First-principles data

At the r²SCAN level, one additional N atom incorporated in an amorphous Ta75Si25 matrix (one periodic cell, energetically preferred site, d(Ta) = 2.11, 2.14, 2.15, 2.18, 2.22, 2.32 Å) (remark: a learned potential made the glass) shows a N vibrational frequency (frozen host, lowest of three modes) of 457 cm^-1, a partial-Hessian vibrational frequency (only the N atom displaced, middle of three modes) of 542 cm^-1 and an ω_max of the three N vibrational modes in the frozen-host approximation of 604 cm^-1.
According to rev-vdW-DF2, the transition state for diffusion of N into the Al-terminated Al3Ti(110) surface (the most weakly bound atom of an adsorbed layer of 10.0 N atoms/nm² (7 per cell), with the others left on the surface, between its most stable site up to 2.15 Å deep and that 2.15 to 5 Å deep) (remark: the layer reconstructs the surface, and other reconstructions may be lower; a whole plane shifted sideways, so it may depend on the slab's size; the saddle leads to a state with a displaced host atom) has a N vib. freq. (fixed host, lower of 2 modes ⊥ to path) of 415 cm^-1 and a frequency ν of the stiffer of the two N vibrations perpendicular to the diffusion path, host held fixed of 609 cm^-1.
At the r²SCAN level, one additional N atom incorporated in an amorphous Ta50N32O18 matrix (single cell, most stable site, neighbours Ta 2.12, 2.16, 2.17, 2.23, 2.35 Å) (remark: a most stable site has a host atom moved to another place, and a lower one may have been missed; a learned potential made the glass) shows a N vibrational frequency (frozen host, lowest of three modes) of 407 cm^-1, a partial-Hessian vibrational frequency (only the N atom displaced, middle of three modes) of 505 cm^-1 and an ω_max of the three N vibrational modes in the frozen-host approximation of 627 cm^-1.
At the rev-vdW-DF2 level, the saddle-point geometry for N migrating into the ferromagnetic Ni(111) surface (θ_N = 2.1 atoms/nm², between the lowest energy minima in the depth ranges 0–2.15 Å and 2.15–4.3 Å) shows a N vib. freq. (fixed host, lower of 2 modes ⊥ to path) of 778 cm^-1 and a frequency ν of the stiffer of the two N vibrations perpendicular to the diffusion path, host held fixed of 785 cm^-1.
According to r²SCAN, an extra N atom in amorphous Ta4N (in one cell, at the highest saddle of the easiest endless path, with nearby atoms Ta 1.98, Ta 1.99, Ta 2.04, Ta 2.08 Å away) (remark: a learned potential made the glass; no mode is imaginary here, as the unstable one also moves the host) has a N vibrational frequency (frozen host, lowest of three modes) of 335 cm^-1, a partial-Hessian vibrational frequency (only the N atom displaced, middle of three modes) of 493 cm^-1 and an ω_max of the three N vibrational modes in the frozen-host approximation of 648 cm^-1.
According to rev-vdW-DF2, an interstitial N impurity in the subsurface of Ru(10-15) (stepped) (weakest-bound of 5 N_ads per cell (4.9 nm⁻²) taken to its lowest-energy N_sub site ≤ 2.15 Å deep, the rest remaining N_ads) has a N vibrational frequency (lowest of three modes, frozen lattice) of 477 cm^-1, an intermediate frequency among the three frozen-host vibrational modes of the nitrogen atom of 503 cm^-1 and a N vib. freq. (fixed host, max. of 3 modes) of 754 cm^-1.
At the rev-vdW-DF2 level, N absorbed interstitially beneath the Si-terminated (10-11) surface of hexagonal MoSi2 (weakest-bound N at 5.6 atoms/nm² (4/cell), most stable site at 2.15–4.3 Å depth, others still adsorbed) (remark: the layer reconstructs the surface, and other reconstructions may be lower) shows a N vibrational frequency (lowest of three modes, frozen lattice) of 484 cm^-1, an intermediate frequency among the three frozen-host vibrational modes of the nitrogen atom of 608 cm^-1 and a N vib. freq. (fixed host, max. of 3 modes) of 723 cm^-1.